{"compound": "Ir(acac)(CO)2* → Ir(CH3C(O)CC(CH3)O)(CO)2* + H* on Ir(211) with 7.7 preadsorbed CO per nm²", "system": "1.82 nm² cell, acac: acetylacetonate", "method": "harmonic transition-state theory on rev-vdW-DF2", "remark": "this method missed its lab check on clean surfaces' barriers; an adsorbed state may be short-lived; it may split as it lands; the barrier may be far too high, as the path may not begin at the reactant's lowest pose; may be too fast, as any rise to the separated fragments isn't counted", "log10 of the forward rate constant in s⁻¹ (200 °C)": 6.4, "log10 of the forward rate constant in s⁻¹ (300 °C)": 7.6, "log10 of the forward rate constant in s⁻¹ (400 °C)": 8.4}
{"compound": "elementary step CH2CCCCH* → CH2CCC* + CH* on CoSi2(110) with mixed Co/Si termination", "method": "harmonic transition-state theory on RPBE//rev-vdW-DF2", "remark": "the surface itself rearranges", "log10 of the forward rate constant in s⁻¹ (200 °C)": 1.7, "log10 of the forward rate constant in s⁻¹ (300 °C)": 3.8, "log10 of the forward rate constant in s⁻¹ (400 °C)": 5.3, "log10 of the backward rate constant in s⁻¹ (300 °C, per site at unit coverages)": 3.8}
{"compound": "decomposition of the OH adsorbate to H and O adatoms on mixed Hf/N-terminated HfN(100)", "method": "harmonic transition-state theory on RPBE//rev-vdW-DF2", "remark": "the barrier may be too low, as DFT didn't follow the whole path", "log10 of the forward rate constant in s⁻¹ (200 °C)": -3.9, "log10 of the forward rate constant in s⁻¹ (300 °C)": -1.2, "log10 of the forward rate constant in s⁻¹ (400 °C)": 0.7, "log10 of the backward rate constant in s⁻¹ (300 °C, per site at unit coverages)": -1.5}
{"compound": "the reaction MoO2I2* → MoOI2* + O* on Mo(321) precovered with 5.4 Si per nm²", "system": "1.11 nm² cell", "method": "harmonic transition-state theory on RPBE//rev-vdW-DF2", "remark": "it may split as it lands; may be too fast, as any rise to the separated fragments isn't counted", "log10 of the forward rate constant in s⁻¹ (200 °C)": 8.8, "log10 of the forward rate constant in s⁻¹ (300 °C)": 9.5, "log10 of the forward rate constant in s⁻¹ (400 °C)": 10.0}
{"compound": "surface reaction SiCl4* → SiCl3* + Cl* over NiSi(111) (Ni/Si termination) at a Me-amd coverage of 1.9 per nm²", "system": "1.54 nm² cell, Me-amd: N,N'-dimethylacetamidinate", "method": "harmonic transition-state theory on optB88-vdW//rev-vdW-DF2", "remark": "the same calculation in rev-vdW-DF2 missed its lab check on clean surfaces' barriers; the search may have missed a lower arrangement of the layer; the saddle is mainly another motion than the bond's breaking; may be too fast, as any rise to the separated fragments isn't counted", "log10 of the forward rate constant in s⁻¹ (200 °C)": 6.3, "log10 of the forward rate constant in s⁻¹ (300 °C)": 7.4, "log10 of the forward rate constant in s⁻¹ (400 °C)": 8.2, "log10 of the reaction probability per collision from the gas (300 °C, if the layer doesn't block it)": -2.5}
{"compound": "NiCl2* → NiCl* + Cl* on I-precovered, Si-terminated NiSi2(111) (6.1 I/nm²)", "system": "surface cell area 1.15 nm²", "method": "harmonic transition-state theory on RPBE//rev-vdW-DF2", "remark": "a bond is so stretched that an adsorbate may be little more than its pieces; further bonds break past the saddle", "log10 of the forward rate constant in s⁻¹ (200 °C)": 11.2, "log10 of the forward rate constant in s⁻¹ (300 °C)": 11.4, "log10 of the forward rate constant in s⁻¹ (400 °C)": 11.5}
{"compound": "the reaction cyclo[CH(SiCl3)CHCHCHCH]* → cyclo[CH(SiCl2)CHCHCHCH]* + Cl* on Si-terminated Mo5Si3(110)", "method": "harmonic transition-state theory on r2SCAN+rVV10//rev-vdW-DF2", "remark": "the same calculation in rev-vdW-DF2 missed its lab check on barriers", "log10 of the forward rate constant in s⁻¹ (200 °C)": 1.5, "log10 of the forward rate constant in s⁻¹ (300 °C)": 3.5, "log10 of the forward rate constant in s⁻¹ (400 °C)": 4.9, "log10 of the backward rate constant in s⁻¹ (300 °C, per site at unit coverages)": -6.9, "log10 of the reaction probability per collision from the gas (300 °C)": -0.5}
{"compound": "the reaction Mo(CH3NCH2)(N(CH3)2)* → Mo(N(CH3)2)* + CH3NCH2* on Si-terminated Mo3Si(110) precovered with 14.8 Si per nm²", "system": "1.35 nm² cell", "method": "harmonic transition-state theory on rev-vdW-DF2", "remark": "this method missed its lab check on clean surfaces' barriers; the surface itself rearranges; the layer has a lower arrangement that the search missed; the saddle has no imaginary mode on a rigid slab", "log10 of the forward rate constant in s⁻¹ (200 °C)": 7.7, "log10 of the forward rate constant in s⁻¹ (300 °C)": 8.7, "log10 of the forward rate constant in s⁻¹ (400 °C)": 9.3, "log10 of the backward rate constant in s⁻¹ (300 °C, per site at unit coverages)": 1.1}
{"compound": "CNC(CH3)NC* + O* → CNC(CH2)NC* + OH* on Ni(111)", "method": "harmonic transition-state theory on r2SCAN+rVV10//rev-vdW-DF2", "remark": "the same calculation in rev-vdW-DF2 missed its lab check on barriers", "log10 of the forward rate constant in s⁻¹ (200 °C, per site at unit coverages)": 0.3, "log10 of the forward rate constant in s⁻¹ (300 °C, per site at unit coverages)": 2.4, "log10 of the forward rate constant in s⁻¹ (400 °C, per site at unit coverages)": 3.8, "log10 of the backward rate constant in s⁻¹ (300 °C, per site at unit coverages)": 7.9}
{"compound": "fragmentation of surface-bound Ni(cyclo[CCHCHCHCH])(NO) into Ni(NO) and cyclo[CCHCHCHCH] adsorbates on aluminum-terminated NiAl(100)", "method": "harmonic transition-state theory on RPBE//rev-vdW-DF2", "remark": "an adsorbate's ring lies on the surface, and has nearly left its metal; a lower path, on which other bonds change too, may exist", "log10 of the forward rate constant in s⁻¹ (200 °C)": 4.5, "log10 of the forward rate constant in s⁻¹ (300 °C)": 5.9, "log10 of the forward rate constant in s⁻¹ (400 °C)": 7.0}
{"compound": "reaction Cu(acac)* + H* → Cu* + Hacac* on Al/Cu-terminated θ-CuAl2(101)", "system": "Hacac: acetylacetone (enol), acac: acetylacetonate", "method": "harmonic transition-state theory on RPBE//rev-vdW-DF2", "remark": "the surface itself rearranges; a lower path, on which other bonds change too, may exist; an earlier saddle may be higher", "log10 of the forward rate constant in s⁻¹ (200 °C, per site at unit coverages)": -1.9, "log10 of the forward rate constant in s⁻¹ (300 °C, per site at unit coverages)": 0.7, "log10 of the forward rate constant in s⁻¹ (400 °C, per site at unit coverages)": 2.5, "log10 of the backward rate constant in s⁻¹ (300 °C, per site at unit coverages)": 12.0}
{"compound": "the reaction Ti(C6H6)2* → Ti(cyclo[CCHCHCHCHCH])(C6H6)* + H* on Si-terminated C54-TiSi2(111) precovered with 8.8 Cl per nm²", "system": "1.82 nm² cell", "method": "harmonic transition-state theory on rev-vdW-DF2", "remark": "this method missed its lab check on clean surfaces' barriers; the surface itself rearranges; an adsorbed state may be short-lived; the layer has a lower arrangement that the search missed; the barrier may be far too high, as the path may not begin at the reactant's lowest pose; the layer rearranges into a higher form than its reference, and a lower one may exist; may include a further rebuilding of the surface; only an estimate, as no saddle converged; may be too fast, as any rise to the separated fragments isn't counted", "log10 of the forward rate constant in s⁻¹ (200 °C)": 3.7, "log10 of the forward rate constant in s⁻¹ (300 °C)": 5.2, "log10 of the forward rate constant in s⁻¹ (400 °C)": 6.4}
{"compound": "the reaction H2* → 2 H* on Al-terminated Ni2Al3(10-11)", "method": "harmonic transition-state theory on optB88-vdW//rev-vdW-DF2", "remark": "the same calculation in rev-vdW-DF2 missed its lab check on barriers", "log10 of the forward rate constant in s⁻¹ (200 °C)": 8.0, "log10 of the forward rate constant in s⁻¹ (300 °C)": 8.3, "log10 of the forward rate constant in s⁻¹ (400 °C)": 8.4, "log10 of the backward rate constant in s⁻¹ (300 °C, per site at unit coverages)": 3.5, "log10 of the reaction probability per collision from the gas (300 °C)": -3.0}
{"compound": "reaction Si(CH3)3(OCH(CH2N(CH3)2)(CH3))* → Si(CH3)2(OCH(CH2N(CH3)2)(CH3))* + CH3* on Cu(111)", "method": "harmonic transition-state theory on optB88-vdW//rev-vdW-DF2", "remark": "the same calculation in rev-vdW-DF2 missed its lab check on barriers", "log10 of the forward rate constant in s⁻¹ (200 °C)": -8.5, "log10 of the forward rate constant in s⁻¹ (300 °C)": -5.1, "log10 of the forward rate constant in s⁻¹ (400 °C)": -2.7, "log10 of the backward rate constant in s⁻¹ (300 °C, per site at unit coverages)": 0.0, "log10 of the reaction probability per collision from the gas (300 °C)": -14.1}
{"compound": "elementary step SiF3CH3* → CH3* + SiF3* on Ti5Si3(0001) with mixed Si/Ti termination", "method": "harmonic transition-state theory on r2SCAN+rVV10//rev-vdW-DF2", "remark": "the same calculation in rev-vdW-DF2 missed its lab check on barriers; run without spin, with rev-vdW-DF2's change with spin added; the program warned about an electronic state", "log10 of the forward rate constant in s⁻¹ (200 °C)": 2.5, "log10 of the forward rate constant in s⁻¹ (300 °C)": 4.3, "log10 of the forward rate constant in s⁻¹ (400 °C)": 5.6, "log10 of the backward rate constant in s⁻¹ (300 °C, per site at unit coverages)": -4.6, "log10 of the reaction probability per collision from the gas (300 °C)": -0.2}
{"compound": "the reaction AlCl3* → AlCl2* + Cl* on Al-terminated Al3Ti(110) precovered with 3.6 CH3CH(CH3)O per nm²", "system": "1.4 nm² cell", "method": "harmonic transition-state theory on RPBE//rev-vdW-DF2", "remark": "the layer rearranges into a higher form than its reference, and a lower one may exist; an adsorbed state may be short-lived; no saddle was found on the path; may be too fast, as any rise to the separated fragments isn't counted; the reactant is unbound in this method, so this means little", "log10 of the forward rate constant in s⁻¹ (200 °C)": 13.0, "log10 of the forward rate constant in s⁻¹ (300 °C)": 13.1, "log10 of the forward rate constant in s⁻¹ (400 °C)": 13.1}